Calculated properties

With DFT-HSE06, we obtain for H_i near the a-Al₂O₃/bixbyite In₂O₃(001) interface (7.3 Å into the bixbyite In2O3 from interface 1, bonded to 1 O at charge +1, bonded to 2 In at charge -1, Fermi level at the VBM of bixbyite In2O3, against H2 molecules) (remark: one site in one model; its depth differs with its charge; not checked against measurements) a ΔH_f (q = +1) of -2.72 eV.
With RPBE//rev-vdW-DF2, we obtain for HCO adsorbed at Ru(101̄5) with 1.2 nm⁻² of pre-adsorbed chd (1.69 nm² cell, chd: 1,3-cyclohexadiene) (remark: the same calculation in rev-vdW-DF2 missed its lab check on clean surfaces) a formation energy w.r.t. CH₄(g) + H₂O(g) + H₂(g) of 1.97 eV.
With optB88-vdW//rev-vdW-DF2, we obtain for Co/Si-terminated CoSi₂(110) with adsorbed SiFI₂ (remark: the same calculation in rev-vdW-DF2 missed its lab check) a formation energy (gas-phase reference states: HF, SiH₄, HI, H₂) of -4.26 eV.
With DFT-r2SCAN, we obtain for H interstitial defect in the vicinity of the orthorhombic HfO₂(100)/a-Al₂O₃ interface (3.5 Å into the amorphous Al2O3 from interface 1, bonded to 1 O at charge +1, bonded to 2 Al at charge -1, Fermi level at the VBM of orthorhombic HfO2, against H2 molecules) (remark: one site in one model; its depth differs with its charge; not checked against measurements) a ΔH_f (q = +1) of -2.35 eV.
Calculations on interstitial O atom in the vicinity of the a-HfO₂/a-InGaZnO₄ interface (0.7 Å into the amorphous InGaZnO4 from interface 2, bonded to 1 Hf + 1 In + 1 O at charge +1, bonded to 2 Hf + 1 In at charge -2, Fermi level at the VBM of amorphous InGaZnO4, against O2 molecules) with DFT-HSE06 (remark: one site in one model; the defect moves or rebonds away from this site; not checked against measurements) yield a ΔH_f (q = -2) of 5.36 eV.
With DFT-r2SCAN, we obtain for an O vacancy in amorphous In-Ga-Sn-Zn oxide (In:Ga:Sn:Zn = 2:1:1:2) (mean over sites, Fermi level at the conduction band minimum, against ½O₂) (remark: a learned potential made the glass; not checked against measurements) a charged-state formation energy (q = +2) of 2.58 eV.
With optB88-vdW//rev-vdW-DF2, we obtain for CH3CHCH adsorbed on Al/Cu-terminated θ-CuAl2(101) (remark: the same calculation in rev-vdW-DF2 missed its lab check) a formation energy referenced to gas-phase CH₄ and H₂ of 2.39 eV.
With optB88-vdW//rev-vdW-DF2, we obtain for CCCHO on Ir(100) (remark: the same calculation in rev-vdW-DF2 missed its lab check) a formation energy w.r.t. CH₄(g) + H₂O(g) + H₂(g) of 3.74 eV.